DFT results

SrCuGa2Sn (Imm2)
functional: DFT-PBEsol
bulk resistivity at room temperature: 17.1 μΩ-cm